Calculated properties

Within DFT (PBEsol), Pb substituting for Cd in CdO in Fm-3m (1 in 16) is found to have a substitution energy of 0.29 eV. Within DFT (PBEsol), Ru₃PtNi₂ in Pmma, orthorhombic is found to have a formation energy of 0.16 eV per atom. A neutral Pd monovacancy (V(Pd)) in ScPdGa₅ in P4/mmm, tetragonal (28-atom cell, from the pure elements) was studied in DFT (PBEsol), where its formation energy equals 1.75 eV. CsK₃Li₂Sb₂ in Pm, monoclinic was studied in r2SCAN meta-GGA, where its volume equals 37.7 Å³ per atom. Within OFR2, Ag₃Pd₃Cd₂ in Fmmm, orthorhombic (remark: doubtful: it includes the strain energy of another functional's geometry) is found to have a formation energy of -0.23 eV per atom. CsCuAs (010) in C2/m, monoclinic (6.2 Å film) was studied in r2SCAN meta-GGA, where its mean distance to the nearest neighbour equals 2.685 Å, its distance between the film's outermost nuclei equals 5.204 Å and its shortest distance between two atoms equals 2.254 Å. VWTaC3 in P3m1 was studied in HSE06 hybrid DFT, where its computed band gap equals 0.00 eV. CrMn₂Pt in P4/mmm, tetragonal was studied in r2SCAN meta-GGA (remark: doubtful), where its density of states within about 0.4 eV of the Fermi level equals 0.354 states/eV per atom, its spin polarisation near the Fermi level equals -43.77 %, its shear modulus (Hill average) equals 81.61 GPa, its Young's modulus (Hill average) equals 202.7 GPa, its elastic constant C11 equals 194.8 GPa and its elastic constant C12 equals 77.79 GPa.